Computed values

crystal  case  theory  remark  transition-state energy (relative to the separated reactants) [eV]  activation barrier (from the adsorbed state) [eV]
amorphous SiO2 with 4.1×10¹⁴ OH/cm²  reaction O-[C3H9Si]* + HfCp(OMe)3 → O-Hf(C5H5)(OMe)2* + [C3H9Si]OMe (HfCp(OMe)3 = (cyclopentadienyl)trimethoxohafnium) at a full inhibitor layer of (dimethylamino)trimethylsilane (bound by SiMe3(NMe2) + H* → SiC3H9* + C2H7N; 2.8 per nm²), less one molecule per cell,, in-plane cell area 1.45 nm²  HSE06-D3(BJ)//r2SCAN+rVV10  not checked against measurements; an unconfirmed saddle; one patch of a glass that a learned potential made; the slab has a lower form  1.19  1.96